DFT results

1. pristine RuAl(110), surface Ru atom (bonded to 6 Al and 4 Ru, and to O of the adsorbate; level with the adsorbate-free surface's top heavy atom; one of 2 alike) beside reacted RuO4 (split into O2Ru (on Al and Ru) and 2 × O (on Al and Ru)), coverage 1.00 per nm²: r2SCAN ΔSCF on r2SCAN+rVV10 geometries (remark: its lab check passed, but had no case like this; other products may be lower) Ru 3d5/2 relative binding energy (substrate line set to zero) 0.33 eV, Ru 3d5/2 initial-state shift vs. the substrate line 0.45 eV, relaxation contribution to the Ru 3d5/2 chemical shift with respect to the substrate peak -0.12 eV